tetragonal PbCdF4 [P4/mmm], temperature: 300 by PET-OMAD, anharmonic (SCPH) (on a structure that the potential relaxed and DFT didn't) → lowest static mode wavenumber in the superlattice at room temperature from SCPH using a machine-learned force field -79 cm^-1, static frequency of the softest cell-doubling mode at room temperature (SCPH, machine-learned potential) -79 cm^-1, static frequency of the lowest Γ-point optical phonon, if polar, at room temperature from SCPH with a machine-learned potential 76 cm^-1, σ^A(300 K) from SCPH using an ML potential 0.45
tetragonal Li3InP2 [I-42d] by r2SCAN, of the electrons alone, at long wavelengths → RI 2.739, linear birefringence 0.092